{"compound": "Sc2Co3Si", "space_group": "P6_3/mmc", "method": "r2SCAN", "C33 [GPa]": 290.1, "C44 [GPa]": 65.82, "VRH Poisson's ratio": 0.279, "speed of sound (longitudinal, polycrystalline) [km/s]": 6.807, "shear sound speed (polycrystalline) [km/s]": 3.766, "θ_D from elastic constants [K]": 527.5}